Calculations on La substituting for Ba (La_{Ba}) in BaCuIr (space group C2/m) (1 of 12 replaced) with r²SCAN yield a substitution energy E_sub of -0.7 eV. Calculations on BaMgSi (space group Pnma) with LDA (remark: doubtful: the gap is so narrow that the bands may be crossed or inverted) yield a calculated band gap of 0.1 eV.